Calculated properties

[HSE06 hybrid DFT] Ti4N in Cmmm, No. 65, nitrogen-site fluorine, substituted fraction x = 1/6 (remark: doubtful: it includes the strain energy of another functional's geometry): ΔE_sub = 0.53 eV
[r²SCAN+SOC] GaP, phosphorus-site bismuth, substituted fraction x = 1/16 (remark: doubtful: it includes the strain energy of another functional's geometry): ΔE_sub = 1.88 eV
[DFT (PBEsol)] NbFeRh6 in P4/mmm, No. 123, iron-site manganese, substituted fraction x = 1/4: ΔE_sub = -0.24 eV
[MS-PBEl] BaAu2Sn in R-3m, No. 166, gold-site cadmium, substituted fraction x = 1/16 (remark: doubtful: it includes the strain energy of another functional's geometry): ΔE_sub = 0.49 eV
[r2SCAN meta-GGA] Ta2CrRu in Fm-3m, Cu substituting for Ru, 1 in 8: ΔE_sub = 1.62 eV
[MACE-MPA-0 (machine-learned potential)] Ta2V3Co in R-3m, No. 166, vanadium-site niobium, substituted fraction x = 1/12: ΔE_sub = 0.78 eV
[HSE06+D3(BJ)] TaWS2Se2 in R3m, No. 160, selenium-site tellurium (next to 3 W), substituted fraction x = 1/8: ΔE_sub = 0.76 eV
[r2SCAN meta-GGA] chalcopyrite AgGaTe2, silver-site aluminum, substituted fraction x = 1/8 (remark: doubtful): ΔE_sub = 1.32 eV
[r2SCAN meta-GGA] chalcopyrite AgGaSe2 in I-42d, No. 122, silver-site mercury, substituted fraction x = 1/10 (remark: doubtful): ΔE_sub = 1.04 eV
[PET-OMat-S (machine-learned potential)] CsCaCO3F in P-62m, No. 189, carbon-site germanium (site 2 of 2), substituted fraction x = 1/6: ΔE_sub = 1.81 eV
[r²SCAN+D3(BJ)-ATM+SOC] Hf6N2O in P-31m, No. 162, nitrogen-site phosphorus, substituted fraction x = 1/6: ΔE_sub = 2.29 eV
[HSE06 hybrid DFT] Ga3BAs4 in P1, No. 1, boron-site silicon, substituted fraction x = 1/4: ΔE_sub = -0.12 eV
[DFT (PBEsol)] Rh4Ge3Si in Pm, As substituting for Ge (site 3 of 3), 1 in 12: ΔE_sub = -0.01 eV
[DFT (PBEsol)] AlN, nitrogen-site selenium, substituted fraction x = 1/24: ΔE_sub = 5.78 eV
[MACE-MPA-0 (machine-learned potential)] KNaCdSnS4 in I-4, No. 82, cadmium-site gold, substituted fraction x = 1/4: ΔE_sub = 1.47 eV
[DFT (PBEsol)] Rh4CuZnGa2 in P4/mmm, No. 123, copper-site silver, substituted fraction x = 1/4: ΔE_sub = 0.88 eV
[HSE06 hybrid DFT] L12 FePd3 in Pm-3m, Bi substituting for Fe, 1 in 8 (remark: doubtful): ΔE_sub = -0.17 eV
[r²SCAN+SOC] famatinite (Cu3SbS4), antimony-site phosphorus, substituted fraction x = 1/4 (remark: doubtful: it includes the strain energy of another functional's geometry): ΔE_sub = -0.18 eV
[SG4] GaAl3As4 in P3m1, No. 156, aluminum-site zinc (site 2 of 3), substituted fraction x = 1/12: ΔE_sub = 1.04 eV
[HSE06 hybrid DFT] La4RhGa3 in Pmm2, No. 25, lanthanum-site scandium (next to 7 Ga), substituted fraction x = 1/16: ΔE_sub = 0.43 eV
[PET-OMat-S (machine-learned potential)] Nb4AlC2P in P-6m2, No. 187, aluminum-site silicon, substituted fraction x = 1/4: ΔE_sub = 0.00 eV
[r²SCAN+D3(BJ)-ATM] Y6AsN2S2 in C2/m, Sc substituting for Y (site 1 of 2), 1 in 24 (remark: doubtful: it includes the strain energy of another functional's geometry): ΔE_sub = 0.30 eV
[AM05] W2MoN3 in P-6m2, No. 187, nitrogen-site carbon (next to 6 W), substituted fraction x = 1/12 (remark: doubtful: it includes the strain energy of another functional's geometry): ΔE_sub = -0.12 eV
[DFT-LDA] Pb7SSe2Te4 in P1, No. 1, tellurium-site chlorine (site 4 of 4), substituted fraction x = 1/8: ΔE_sub = -0.77 eV